Calculated properties

formula & symmetry & functional & density of states within about 0.4 eV of the Fermi level [states/eV per atom] & energy of mixing from Cu2ZnGeTe4 and Cu2ZnGeSe4 in the I-42m structure [meV/atom] \\
\hline
monoclinic Cu$_{2}$GeSe$_{3}$TeZn & Cm, no. 8 & DFT-PBEsol & 0.147 & 10.25 \\